formula & space group & method & bulk modulus B$_0$ [GPa] \\
\hline
hexagonal PtAs (platinum arsenide) & P6$_3$/mmc, hexagonal & PET-OMat-S (machine-learned potential) & 140 \\